Computed values

## cubic ZnSe, zinc divacancy (V_Zn–V_Zn), net charge -2 e
DFT-r2SCAN results
remark: such values missed their lab check, which had only other elements
Zn 2p XPS binding energy shift from the pristine host (initial-state approximation, one atom 6.3 Å away from the defect center): 0.14 eV